DFT results

With optB88-vdW, we obtain for Ca<sub>2</sub>Cu<sub>3</sub>AlSn<sub>4</sub> (P-4m2) a density of states N(E) averaged over approximately E<sub>F</sub> ± 0.2 eV of 0.281 states/eV per atom.
Calculations on ordered BaZn<sub>0.5</sub>Mg<sub>0.5</sub> (Imm2) with PBEsol yield a density of states N(E) averaged over approximately E<sub>F</sub> ± 0.2 eV of 1.009 states/eV per atom and a mean carrier speed at the Fermi energy of 3.268 10⁵ m/s.
With WC, we obtain for Au<sub>3</sub>GaTe<sub>4</sub> (I-42m) a density of states N(E) averaged over approximately E<sub>F</sub> ± 0.2 eV of 0.547 states/eV per atom.
Calculations on FeMo (Pm-3m) with r2SCAN yield a density of states N(E) averaged over approximately E<sub>F</sub> ± 0.2 eV of 0.719 states/eV per atom, a mean carrier speed at the Fermi energy of 4.461 10⁵ m/s, a spin polarisation in the vicinity of the Fermi level of 22.47 % and a largest local magnetic moment (spin contribution) of 2.575 Bohr magnetons.
With vdW-DF3-opt2, we obtain for PbLa<sub>2</sub>Se<sub>3</sub> (P-3m1) a density of states N(E) averaged over approximately E<sub>F</sub> ± 0.2 eV of 0.456 states/eV per atom.
Calculations on Mg2Pd6B (Fm-3m) (+3% uniaxial strain along [110]) with rev-vdW-DF2 yield a density of states N(E) averaged over approximately E<sub>F</sub> ± 0.2 eV of 0.329 states/eV per atom.
With PBEsol, we obtain for Ga3BP2Sb2 (Cm) (+1.5% shear strain between [100] and [010]) a density of states N(E) averaged over approximately E<sub>F</sub> ± 0.2 eV of 0.082 states/eV per atom, a strain energy of 0.686 meV atom⁻¹ and a shear stress of 0.649 GPa.
With HSE12s, we obtain for MgSc<sub>2</sub>Ir (P4/mmm) (+0.5% biaxial strain in the (110) plane) a density of states N(E) averaged over approximately E<sub>F</sub> ± 0.2 eV of 0.346 states/eV per atom and a mean carrier speed at the Fermi energy of 6.860 10⁵ m/s.
Calculations on Fe<sub>2</sub>Mn<sub>7</sub> (P-62m) with r2SCAN yield a density of states N(E) averaged over approximately E<sub>F</sub> ± 0.2 eV of 1.260 states/eV per atom.
Calculations on Ti<sub>3</sub>Co<sub>3</sub>GeSi<sub>2</sub> (P-6) with WC yield a density of states N(E) averaged over approximately E<sub>F</sub> ± 0.2 eV of 0.763 states/eV per atom.
With LDA, we obtain for Al<sub>2</sub>O (I4<sub>1</sub>/amd) (on the lattice of Sc2O) a density of states N(E) averaged over approximately E<sub>F</sub> ± 0.2 eV of 0.316 states/eV per atom.
Calculations on SiTe<sub>2</sub> (I4/mcm) (at 3 GPa) with r2SCAN yield a density of states N(E) averaged over approximately E<sub>F</sub> ± 0.2 eV of 0.318 states/eV per atom.
With MGGAC, we obtain for NbNi<sub>3</sub> (P6<sub>3</sub>/mmc) a density of states N(E) averaged over approximately E<sub>F</sub> ± 0.2 eV of 0.533 states/eV per atom.
Calculations on La<sub>3</sub>Mn<sub>2</sub>N<sub>3</sub>P<sub>2</sub> (I4/mmm) with optB88-vdW yield a density of states N(E) averaged over approximately E<sub>F</sub> ± 0.2 eV of 0.314 states/eV per atom, a spin polarisation in the vicinity of the Fermi level of -15.63 % and a largest local magnetic moment (spin contribution) of 1.648 Bohr magnetons.
Calculations on Mn<sub>3</sub>AsCl<sub>2</sub>Br (Pm) with PBEsol yield a density of states N(E) averaged over approximately E<sub>F</sub> ± 0.2 eV of 0.670 states/eV per atom, a spin polarisation in the vicinity of the Fermi level of -88.67 % and a largest local magnetic moment (spin contribution) of 4.294 Bohr magnetons.
With r²SCAN+D3(BJ)-ATM, we obtain for PtCu<sub>3</sub>Al (Imm2) (+2.25% shear strain between [001] and [100]) a density of states N(E) averaged over approximately E<sub>F</sub> ± 0.2 eV of 0.296 states/eV per atom.